With HSE06 hybrid DFT, we obtain for the complex formed by Al substituting for Hf and Al substituting for Hf in monoclinic HfO2 (P2_1/c, #14) (charge -1, spin 1/2, about C1 symmetry, nucleus: O with 1 Al at 1.92 Å and 1 Hf at 2.18 Å, with the most spin) (remark: this charge is never the stable one) a smallest-magnitude principal value of the ¹⁷O hyperfine tensor of 54.6 MHz, a principal component of A(¹⁷O) with the second-largest magnitude of 55.7 MHz, a principal component of A(¹⁷O) with the largest absolute value of -290 MHz and a core-polarization contribution to the ¹⁷O isotropic hyperfine coupling constant of 98.4 MHz.
With HSE06 hybrid DFT, we obtain for the complex formed by Hf substituting for Al and Mg substituting for Al in theta-Al2O3 (charge -1, spin 1/2, on the Al site with 6 O at a mean 1.93 Å and the Al site with 6 O at a mean 1.93 Å, about C1 symmetry, nucleus: O with 2 Al at 1.75 to 1.82 Å and 1 Hf at 2.05 Å, 2.05 Å from the atom with the most spin) a smallest-magnitude principal value of the ¹⁷O hyperfine tensor of -22.6 MHz, a principal component of A(¹⁷O) with the second-largest magnitude of -23.2 MHz, a principal component of A(¹⁷O) with the largest absolute value of -48.1 MHz and a core-polarization contribution to the ¹⁷O isotropic hyperfine coupling constant of 4.81 MHz.
Calculations on the complex formed by Hf substituting for Ge and an O-site vacancy in alpha-quartz GeO2 (charge +1, spin 1/2, about C1 symmetry, nucleus: O with 2 Ge at 1.74 to 1.75 Å, 3.36 Å from the atom with the most spin) with HSE06 hybrid DFT (remark: this charge is never the stable one) yield a smallest-magnitude principal value of the ¹⁷O hyperfine tensor of -5.76 MHz, a principal component of A(¹⁷O) with the second-largest magnitude of -5.80 MHz, a principal component of A(¹⁷O) with the largest absolute value of -8.18 MHz and a core-polarization contribution to the ¹⁷O isotropic hyperfine coupling constant of 0.36 MHz.
With HSE06 hybrid DFT, we obtain for Cr substituting for Zr in monoclinic ZrO2 (charge -1, spin 3/2, about C1 symmetry, nucleus: O with 1 Cr at 1.93 Å and 2 Zr at 2.02 to 2.14 Å, 1.93 Å from the atom with the most spin) a smallest-magnitude principal value of the ¹⁷O hyperfine tensor of 1.52 MHz, a principal component of A(¹⁷O) with the second-largest magnitude of 1.65 MHz, a principal component of A(¹⁷O) with the largest absolute value of 6.81 MHz and a core-polarization contribution to the ¹⁷O isotropic hyperfine coupling constant of 0.18 MHz.
Calculations on the complex formed by La substituting for Hf and Ti substituting for Hf in ZrHfO4 (Pc, #7) (polar orthorhombic phase, Hf and Zr in alternate (001) planes, charge 0, spin 1/2, about C1 symmetry, nucleus: O with 2 Hf at 2.05 to 2.13 Å and 1 Zr at 2.18 Å, 2.68 Å from the atom with the most spin) with HSE06 hybrid DFT (remark: a lower, rearranged state exists) yield a smallest-magnitude principal value of the ¹⁷O hyperfine tensor of -0.10 MHz, a principal component of A(¹⁷O) with the second-largest magnitude of -0.29 MHz, a principal component of A(¹⁷O) with the largest absolute value of -20.1 MHz and a core-polarization contribution to the ¹⁷O isotropic hyperfine coupling constant of 5.49 MHz.
With HSE06 hybrid DFT, we obtain for the complex formed by Ga substituting for Ti and H in an interstitial position in rutile TiO2 (charge -1, spin 1/2, about C1 symmetry, nucleus: O with 3 Ti at 1.86 to 2.04 Å, 2.04 Å from the atom with the most spin) a smallest-magnitude principal value of the ¹⁷O hyperfine tensor of 0.36 MHz, a principal component of A(¹⁷O) with the second-largest magnitude of 7.73 MHz, a principal component of A(¹⁷O) with the largest absolute value of 9.63 MHz and a core-polarization contribution to the ¹⁷O isotropic hyperfine coupling constant of -1.10 MHz.
Calculations on Cu on Zn's site next to Ga on Zn's site in wurtzite ZnO (P63mc) (charge +1, spin 1/2, about C1 symmetry, nucleus: O with 1 Cu at 1.92 Å and 3 Zn at 1.96 to 2.00 Å, 1.92 Å from the atom with the most spin) with HSE06 hybrid DFT yield a smallest-magnitude principal value of the ¹⁷O hyperfine tensor of -2.95 MHz, a principal component of A(¹⁷O) with the second-largest magnitude of -3.66 MHz, a principal component of A(¹⁷O) with the largest absolute value of -31.1 MHz and a core-polarization contribution to the ¹⁷O isotropic hyperfine coupling constant of 7.10 MHz.
With HSE06 hybrid DFT, we obtain for the complex formed by F substituting for O and a Mg-site vacancy in MgO (charge +1, spin 1, about Cs symmetry, nucleus: O with 6 Mg at 2.08 to 2.14 Å, 5.11 Å from the atom with the most spin, mean of 2 alike) (remark: HSE06, which gave the structure, may spread the hole too far) a smallest-magnitude principal value of the ¹⁷O hyperfine tensor of 1.56 MHz, a principal component of A(¹⁷O) with the second-largest magnitude of 1.59 MHz, a principal component of A(¹⁷O) with the largest absolute value of -6.35 MHz and a core-polarization contribution to the ¹⁷O isotropic hyperfine coupling constant of 2.12 MHz.
With HSE06 hybrid DFT, we obtain for interstitial H next to interstitial H in ZrSiO4 (I41/amd) (charge +1, spin 1/2, about C1 symmetry, nucleus: O with 1 Si at 1.62 Å and 2 Zr at 2.22 to 2.25 Å, 2.25 Å from the atom with the most spin) (remark: this charge is never the stable one) a smallest-magnitude principal value of the ¹⁷O hyperfine tensor of 1.72 MHz, a principal component of A(¹⁷O) with the second-largest magnitude of 6.76 MHz, a principal component of A(¹⁷O) with the largest absolute value of 7.17 MHz and a core-polarization contribution to the ¹⁷O isotropic hyperfine coupling constant of 0.59 MHz.
With HSE06 hybrid DFT, we obtain for Ni substituting for La in A-type La2O3 (charge 0, spin 3/2, about C3v symmetry, nucleus: O with 1 Ni at 1.86 Å and 3 La at 2.53 to 2.59 Å, 1.86 Å from the atom with the most spin, mean of 3 alike) a smallest-magnitude principal value of the ¹⁷O hyperfine tensor of -4.20 MHz, a principal component of A(¹⁷O) with the second-largest magnitude of -16.7 MHz, a principal component of A(¹⁷O) with the largest absolute value of -27.1 MHz and a core-polarization contribution to the ¹⁷O isotropic hyperfine coupling constant of 11.2 MHz.